Computed values

1. ZrNF (zirconium nitride fluoride) (P21/c): r2SCAN meta-GGA bulk modulus 162 GPa